Calculated properties

Within WC, LaAuGa₆ in P4/mmm (remark: doubtful: it includes the strain energy of another functional's geometry) is found to have a formation energy of -0.44 eV per atom.
CaMg₃Zn in P2₁/m was studied in r2SCAN+D3(BJ) (remark: doubtful: it includes the strain energy of another functional's geometry), where its formation energy equals -0.11 eV per atom.
Li₂BaCd₂Ge₂ in R-3m was studied in TM (remark: doubtful: it includes the strain energy of another functional's geometry), where its formation energy equals -0.41 eV per atom.
Within optB86b-vdW, Hf2Rh2Au in P4/mbm (remark: doubtful: it includes the strain energy of another functional's geometry) is found to have a formation energy of -0.74 eV per atom.
ordered SrYAuSe₀.₅S₂.₅ in Pm was studied in PET-OMAD-S (machine-learned potential), where its formation energy equals -1.58 eV per atom.
Within r²SCAN, WCo₈ in I4/mmm is found to have a formation energy of 0.12 eV per atom.
Ga2SbBi in I-42d was studied in r²SCAN, where its formation energy equals -0.12 eV per atom.
NaLiMnIBr3 in P1 was studied in vdW-DF-C09 (remark: doubtful: it includes the strain energy of another functional's geometry), where its formation energy equals -1.38 eV per atom.
Within rMS-RPBEl, Pb2FeTaO6 in I4/m (remark: not the ground state; doubtful: it includes the strain energy of another functional's geometry) is found to have a formation energy of -1.57 eV per atom.
Within GGA-PBEsol, RuNbO₄ in I4₁md (remark: doubtful) is found to have a formation energy of -1.97 eV per atom.
ZnHgGe2P3As in P1 was studied in SevenNet-l3i5+D3(BJ) (machine-learned potential), where its formation energy equals -0.05 eV per atom.
ZrI₂Cl in Amm2 was studied in DFT-LDA (remark: doubtful: it includes the strain energy of another functional's geometry), where its formation energy equals -1.53 eV per atom.